DFT results

La₈P₃OS₄ [R3̄m] / r²SCAN+rVV10 / L*: 44 / colour parameter a*: -10 / b* coordinate in CIELAB colour space: -20 / C* value in CIELAB color space: 22
Sr₂PdBi₂ intermetallic [C2/m] / r²SCAN+rVV10 / minimum palladium–bismuth bond distance d_min: 2.78 Å / minimum strontium–bismuth bond distance d_min: 3.39 Å
Sc₁₂RhIn₃ intermetallic [P4/mmm] / r2SCAN / number of interstitial electrons per formula unit: 0.57
La₄SbAs₃ [Pmmm] / r²SCAN+rVV10 / solar absorptance at zero transmittance: 64 % / luminous transmittance T_lum for a 10 nm thin film: 46 % / spectral extent of optical hyperbolicity: 0.00 eV / average interband contribution to Im(ε) in the 800–2500 nm range: 9.9
hafnium platinum nitride (Hf₄PtN₂) [Cmcm] / r2SCAN / interband ε2 at 0.5 eV: 52 / interband ε2 at 0.75 eV: 45 / interband ε2 at 1 eV: 28 / interband ε2 at 1.25 eV: 22 / interband ε2 at 1.5 eV: 17 / interband ε2 at 2 eV: 14
C₁₇H₂₀F₂N₄O₃S [P1] / r²SCAN+rVV10 / average C Bader charge: 0.25 e / average H Bader charge: 0.09 e / average O Bader charge: -1.29 e / average N Bader charge: -0.97 e / average S Bader charge: 3.13 e / average F Bader charge: -0.70 e
PdPt2As [Cmcm] / r2SCAN / enthalpy of formation: -0.22 eV/atom
TiV₅Mn₄ intermetallic [P4/mmm] / r2SCAN / ρλ along the worst axis: 24.6 ×10⁻¹⁶ Ω m² / current spin polarisation P: -15 %
barium aluminum iridium oxide (Ba₂AlIr₃O₁₂) [R3̄m] / r2SCAN / crystal density: 7.24 g/cm^3
Sr5Ni2 [C2/c] / r2SCAN / ρλ along the worst axis: 53.0 ×10⁻¹⁶ Ω m²
SrAgAuZn₂ intermetallic [Imm2] / r2SCAN / unscreened free-electron (Drude) plasma energy: 5.61 eV / lowest principal unscreened plasma frequency: 5.23 eV / lowest bulk plasmon energy: 8.70 eV / plasmonic quality factor −ε1/ε2 at 633 nm: 1.6 / solar absorptance at zero transmittance: 24 % / luminous transmittance T_lum for a 10 nm thin film: 36 %
sodium lithium magnesium iodide (Na₃Li₃MgI₈) [R3̄m] / r²SCAN+rVV10 / zz component of the Na electric-field-gradient tensor in its principal axis system: -0.133 ×10²¹ V/m² / Na-site field-gradient asymmetry parameter: 0.03 / unsigned quadrupole coupling constant (QCC) of Na: 0.334 MHz / highest ν_NQR(Na): 0.167 MHz / zz component of the Li electric-field-gradient tensor in its principal axis system: 0.00 ×10²¹ V/m² / zz component of the Mg electric-field-gradient tensor in its principal axis system: 0.08 ×10²¹ V/m²
yttrium gallium telluride (Y₂GaTe) [Cmcm] / r²SCAN+rVV10 / ωp: 2.70 eV / RMS Fermi velocity: 3.51 ×10⁵ m/s / product of electrical resistivity ρ and carrier mean free path λ: 25.8 ×10⁻¹⁶ Ω m² / minimum plasma energy ħω_p: 2.28 eV / largest intraband plasma frequency: 3.37 eV / ρ0λ along the best axis: 17.3 ×10⁻¹⁶ Ω m²
Ti6TaCo5 [Immm] / r2SCAN / calculated band gap in the presence of spin-orbit coupling: 0.00 eV
Ca8Rh2Au3 [Cmmm] / r2SCAN / atomic volume: 26.7 Å^3/atom
SrRu₂GeN [Cmcm] / r2SCAN / minimum ruthenium–nitrogen bond distance d_min: 1.85 Å / minimum ruthenium–germanium bond distance d_min: 2.54 Å / minimum strontium–nitrogen bond distance d_min: 2.75 Å